Simulation summary

Compound; Symmetry; Case; measured; Functional; Remark; Result
Hg2Pd2Y3Li; R-3m, rhombohedral; -; -; DFT-PBE; -; density of states within about 0.2 eV of the Fermi level 0.765 states/eV per atom
SrZrPt2Bi2; R3m; -; -; PET-MAD-S 1.6 (machine-learned potential); without LO-TO splitting; highest zone-center phonon 210 cm-1
Fe4Co; Fmmm; +1% biaxial strain in the (001) plane; -; DFT-PBEsol; doubtful; density of states within about 0.2 eV of the Fermi level 0.829 states/eV per atom
TiRbSSe; Pmm2, orthorhombic; -; -; DFT (LDA); -; volume 29.6 Å³/atom
Al8MoTi3; Imm2, orthorhombic; uniaxial [100] strain of -1%; -; EAM (force field); -; volume 17.0 Å³/atom
CuInO; P2/c, monoclinic; -; -; MACE-MPA-0 (machine-learned potential); doubtful: it relaxed to a cell whose proportions differ from the given one's by over 8%; "shear modulus (Hill average) 10.29 GPa; Young's modulus (Hill average) 28.20 GPa; Poisson's ratio (Hill average) 0.370; longitudinal speed of sound in a polycrystal 2.916 km/s; transverse speed of sound in a polycrystal 1.326 km/s; elastic Debye temperature 168.7 K"
CaIrO3-type sodium magnesium fluoride; -; relaxed from Cmcm; -; HSE06@PBE; -; calculated smallest direct gap 9.181 eV
Al3V3N8; R-3m; -1.5% biaxial strain in the (0001) plane; -; DFT-PBE; -; calculated band gap 0.36 eV
Ga5InN6; P3m1, trigonal; -; -; PET-OMAD-S (machine-learned potential); -; volume 12.0 Å³/atom
rock-salt HfN; Fm-3m; -3% biaxial strain in the (001) plane; unstrained HfN (Fm-3m): density = 14 g/cm³; DFT (r2SCAN); -; "density 14.63 g/cm³; mean distance to the nearest neighbour 2.188 Å; shortest distance from Hf to its first shell of neighbours 2.188 Å; longest distance from Hf to its first shell of neighbours 2.282 Å; strain normal to the (001) plane 1.191 %"
PbLa2TiO6; R-3; -; -; DFT (r2SCAN); -; "density 6.974 g/cm³; mean distance to the nearest neighbour 2.108 Å; lattice constant a 6.089 Å; lattice constant c 13.99 Å; mean distance from the Pb site to its 6 nearest neighbours 2.498 Å"
PdNiGe2; Pmn21; +1.5% uniaxial strain along [001]; -; DFT-PBEsol; -; "density of states within about 0.2 eV of the Fermi level 0.274 states/eV per atom; energy relative to the unstrained cell 1.078 meV/atom; uniaxial stress, positive in tension 1.431 GPa"